According to DFT (r2SCAN), an O atom (bonded to 1 In and 2 Ga; 2.69 Å from the defect) at an O vacancy holding two H (charge 0; as two H on metals; the missing O was bonded to 2 In, 1 Ga and 1 Zn; nearest metals In at 1.8 Å, Ga at 2.1 Å, Zn at 2.4 Å, In at 2.4 Å and In at 3.4 Å) in amorphous In-Ga-Zn oxide (In:Ga:Zn = 2:3:1) (remark: not checked against measurements; a learned potential made the glass; with the core hole its sign may differ) has an initial-state contribution to the O 1s binding energy shift from the average over O atoms in the defect-free film of 0.48 eV and an initial-state O 1s core-level binding energy shift relative to the same atom in the defect-free structure of -0.06 eV.